Calculated properties

ωB97M-V/SMD//B3LYP-D4 run on second transition state in the aqueous cleavage of the Si-O bond of Si(OSiH3)(OH)2-OH (a cluster model of SiO2) by HF with HCl, 3 further explicit waters, etchant at 1 mol/L, its parts already together, associative path; at this point: Si-O breaks finished: Wiberg bond index of the Si–O bond to the leaving group = 0.23, IAO partial charge of the central Si = 1.95 e, q_IAO(leaving O) = -0.72 e
r2SCAN+rVV10 run on vacuum-separated HfO2 (100) slab containing 6 cation planes and constructed from the non-centrosymmetric orthorhombic structure (space group Pca2_1), Be-doped in the second cation plane, 1 Hf replaced and 1 O removed per 1×2 cell of 51 Å², no adsorbates, polar axis c (remark: not checked against measurements) finished: dopant solution energy per Be atom, wurtzite BeO consumed and monoclinic HfO2 released = 1.608 eV per Be, Δ(E_vac,near − E_vac,far) on doping (faces near to and far from the dopants) = 0.18 eV
PBEsol on HSE06 geometries run on wurtzite AlN (P6_3mc, No. 186), Ti substituting for Al complexed with interstitial H (Ti(Al)–H(i)), charge -2, spin 1, about Cs symmetry, nucleus: Al with 4 N at 1.85 to 1.90 Å, 3.13 Å from the atom with the most spin finished: quadrupole coupling constant CQ(²⁷Al) = -3.02 MHz, ∫(ρ↑ − ρ↓) dV over the atom's Voronoi cell = 0.012 electrons
r2SCAN run on indium gallium oxide (amorphous, 1 In per 5 Ga), O atom (bonded to 1 In and 2 Ga; 3.05 Å from the defect) at an O vacancy (charge 0; the missing O was bonded to 3 Ga; nearest metals Ga at 1.5 Å, Ga at 1.6 Å, Ga at 2.1 Å, Ga at 3.3 Å and Ga at 3.4 Å) (remark: such values missed their lab check; a learned potential made the glass; the sign means little, as η is near 1) finished: oxygen-17 quadrupolar coupling C_Q = 3.69 MHz, ηQ = 0.91
rev-vdW-DF2//r2SCAN+rVV10 run on Mo(CO)6 on fluorinated wurtzite ZnO(10-10) with 11.9 F/nm², undissociated, 0.75 molecules/nm² (remark: not checked against measurements; the surface is metastable, as it has a lower form) finished: Ead (negative values indicate attraction to the surface) = -0.44 eV
r2SCAN run on gallium zinc oxide (amorphous, 2 Ga per 1 Zn), O atom (of a hydroxyl; neighbours Zn at 1.89 Å (which has 4 O), Zn at 1.89 Å (4 O); H at 0.992 Å; 0.99 Å from the defect) at interstitial H (charge +1; as a hydroxyl; nearest metals Zn at 2.3 Å, Ga at 2.4 Å, Zn at 2.5 Å, Ga at 2.7 Å and Ga at 3.2 Å) (remark: such values missed their lab check; a learned potential made the glass; includes a lasting rearrangement of the glass) finished: oxygen-17 quadrupolar coupling C_Q = 5.72 MHz, ηQ = 0.61
HSE06 ΔSCF on r2SCAN+rVV10 geometries run on (-111) face of monoclinic-phase HfO2 hydroxylated to 2.3 terminal and 2.3 bridging OH nm⁻² with 2.3 coadsorbed H2O nm⁻², N atom (in C6H19HfN3; bonded to H, 2 C and Hf; donating an H bond to O) of reacted Hf(NMe2)4 (split into C6H19HfN3 (with H from the slab, on Hf and O) and C2H7N (with H from the slab, with no bond to the surface)), adsorption density 0.76 nm⁻² (remark: not checked against measurements; other products may be lower) finished: N 1s XPS chemical shift vs. N bonded to 2 C and one Hf in gaseous tetrakis(dimethylamido)hafnium = 1.97 eV
r2SCAN run on amorphous In-Ga-Zn-O (In:Ga:Zn = 5:1:6), Zn atom (bonded to 5 O; 3.95 Å from the defect) at interstitial H (charge +1; as a hydroxyl; nearest metals Zn at 2.4 Å, Ga at 2.6 Å, Zn at 2.6 Å, Zn at 2.7 Å and In at 2.8 Å) (remark: not checked against measurements; a learned potential made the glass; without the cell's charged background, about 0.2 eV higher per unit of positive charge; with the core hole its sign may differ) finished: ΔEB(Zn 1s, initial state) with respect to the pristine-film Zn average = -0.11 eV, initial-state ΔBE(Zn 1s) vs. the same atom without the defect = 0.20 eV
HISS run on near-interface O vacancy in a-SiO2/β-Ga2O3(-201), 0.9 Å into the β-Ga2O3 layer from interface 2, site with 3 gallium neighbours (remark: one site in one model; shallow levels aren't counted) finished: most stable charge state q with Fermi level at the valence-band maximum of β-Ga2O3 = 2 e, lowest-formation-energy charge state, EF at CBM of β-Ga2O3 = 0.00 e
RPBE on rescaled r2SCAN geometries run on trigonal Ta2N (P-3m1, No. 164), unsupported (10-10) film with a thickness of 1.24 nm, made, [0001] transport at 300 K, 14-atomic-layer slab with two Ta-terminated surfaces, each cleaved 0.89 Å above the underlying Ta layer (remark: not checked against measurements; functionals differ widely on its moments) finished: G_ball/W (ΔEF = -0.2 eV) = 9.56 G₀/nm, G_ball/W (ΔEF = -0.1 eV) = 10.3 G₀/nm, G_ball/W (ΔEF = +0.1 eV) = 10.9 G₀/nm, G_ball/W (ΔEF = +0.2 eV) = 9.94 G₀/nm
LAK on r2SCAN geometries run on amorphous In-Zn oxide (In:Zn = 1:3), O atom (bonded to 3 In and 1 Zn; 3.80 Å from the defect) at an O vacancy (charge +2; the missing O was bonded to 1 In and 4 Zn; nearest metals Zn at 2.0 Å, Zn at 2.1 Å, Zn at 2.3 Å, In at 2.4 Å and Zn at 3.0 Å) (remark: such values missed their lab check; a learned potential made the glass; includes a lasting rearrangement of the glass) finished: oxygen-17 quadrupolar coupling C_Q = -1.19 MHz
r2SCAN ΔSCF run on indium gallium oxide (amorphous, 1 In per 1 Ga), In atom (neighbours O at 2.07, 2.13, 2.14, 2.18, 2.22 and 2.45 Å; nearest metal Ga at 2.99 Å), pristine, quenched model 7 (remark: not checked against measurements; a learned potential made the glass) finished: ΔBE(In 3d) relative to the In mean in the defect-free film = -0.18 eV
harmonic transition-state theory on optB88-vdW//rev-vdW-DF2 run on the reaction Al(EtCp)Cl* → AlCl* + (EtCp)* on Al-terminated Ni2Al3(10-11) (remark: the same calculation in rev-vdW-DF2 missed its lab check on barriers; DFT didn't follow the whole path) finished: log10 of the rate constant of the forward reaction in s⁻¹ at 200 °C = 6.6, log10 of the rate constant of the forward reaction in s⁻¹ at 300 °C = 7.8, log10 of the rate constant of the forward reaction in s⁻¹ at 400 °C = 8.7, log10 of the reverse reaction rate per site in s⁻¹ at unit coverages and 300 °C = 1.7
r2SCAN-D4//ωB97X-D3(BJ) run on reactant complex of the gas-phase insertion ScCp2Cl + SiF2 → Sc(SiClF2)Cp2, singlet state (remark: not checked against measurements) finished: relative enthalpy at 298 K (vs. separated reactants) = -106.3 kJ mol⁻¹
r2SCAN with half a core hole run on indium zinc oxide (amorphous, 2 In per 1 Zn), O atom (neighbours Zn at 1.97 Å (which has 4 O), Zn at 1.97 Å (4 O), In at 2.17 Å (6 O), In at 2.30 Å (6 O)), undefected host, quenched structure no. 2, broadening width 1 eV, energies corrected to reproduce the experimental peak in ZnO (remark: not checked against measurements; a learned potential made the glass) finished: cross section at the 1st of 3 maxima in the O K-edge NEXAFS spectrum = 1.32 Mb, peak absorption cross section at the oxygen K edge (2nd peak out of 3) = 0.87 Mb, σ_peak (O K-edge XAS, peak 3 of 3) = 0.51 Mb
r2SCAN+rVV10 run on PH3 on the bare ZrN(100) surface, undissociated, 0.73 molecules/nm² (remark: the program warned about an electronic state) finished: shortest bond from adsorbate P to surface Zr = 2.79 Å, maximum change in P–H bond length upon adsorption = -0.001 Å
r2SCAN run on cubic OsAl (Pm-3m, No. 221), vacancy-mediated migration of Ga, on the Al sublattice, in a pair with one Al vacancy (remark: in the lowest pair an atom of Os has filled the Al vacancy and left its own site empty) finished: Q_Bader(Ga), lowest-energy state = 0.54 e, local magnetic moment on Ga in the most stable configuration = 0 μB, relaxation volume in the lowest-energy state = -0.6 Å^3, nearest gallium-osmium separation in the lowest-energy state = 2.58 Å, nearest gallium-aluminum separation in the lowest-energy state = 2.94 Å
r2SCAN run on hexagonal Pd2Si (P-62m, No. 189), vacancy-mediated migration of Cd, on the Pd sublattice, in a pair with one Pd vacancy (remark: this method missed its lab check) finished: activation energy for diffusion with a frozen-in vacancy concentration = 1.14 eV
RPBE-D3//r2SCAN+rVV10 run on C2H4/monolayer WS2, freestanding, undissociated, 0.72 molecules/nm² (remark: not checked against measurements) finished: Ead (negative values indicate attraction to the surface) = -0.23 eV
B3LYP-D4/C-PCM run on first transition state in the aqueous cleavage of the Si-O bond of Si(OH)3-OPO(OH)2 (a cluster model of phosphosilicate glass) by HF with HCl, 3 further explicit waters, etchant at 1 mol/L, its parts already together, associative path; at this point: Si-F forms and H transfer finished: Si–O distance to the leaving group = 1.666 Å, magnitude of the imaginary wavenumber = 162 1/cm, length of the forming Si–F bond = 2.139 Å, angle between the forming bond and the leaving-group bond = 83 degrees
CCSD(T)//ωB97X-D3(BJ) run on loss of O⁻ from ReOF5 on gas-phase electron attachment to leave neutral ReF5 (remark: not checked against measurements; some of this molecule's thresholds have a large triples correction) finished: thermochemical threshold at 0 K = 3.67 eV
harmonic transition-state theory on RPBE//rev-vdW-DF2 run on RuF5* dissociation to RuF4* + F* on the Ru/Si termination of CsCl-type RuSi(110), Cl-precovered at 6.2 nm⁻², A = 0.97 nm² (remark: the saddle has no imaginary mode on a rigid slab; the surface itself rearranges; the search may have missed a lower arrangement of the layer; may be too fast, as any rise to the separated fragments isn't counted) finished: log10(reaction probability per collision from the gas) at 300 °C, site blocking by the layer ignored = -1.4
HSE06 run on tetragonal P42/nmc ZrO2 with Sr and Nb substituting 6.25% and 12.5% of the cations, respectively, relaxed lattice parameters and positions (zero stress), one Zr26Nb4Sr2O64 SQS, no configurational averaging (remark: not checked against measurements; the tetragonal cell is distorted, and is tetragonal only on average) finished: calculated band-gap energy (counting any defect levels) = 4.91 eV
HSE06 on r2SCAN geometries run on indium gallium oxide (amorphous, 2 In per 1 Ga), O atom (bonded to 2 In and 2 Ga; 2.58 Å from the defect) at an O vacancy (charge 0; the missing O was bonded to 1 In and 2 Ga; nearest metals Ga at 1.5 Å, In at 2.1 Å, Ga at 2.1 Å, In at 3.0 Å and In at 3.5 Å) (remark: such values missed their lab check; a learned potential made the glass) finished: oxygen-17 quadrupolar coupling C_Q = -2.34 MHz